DFT results

| Compound | Space group | Functional | Computed band gap [eV] |
|---|---|---|---|
| tetragonal La3Bi2Te3 | P4/nmm, no. 129 | r2SCAN+rVV10 | 0.0 |
| orthorhombic PbBi4Nb2O11Te | Pmc21, no. 26 | hybrid DFT (HSE06) | 0.9 |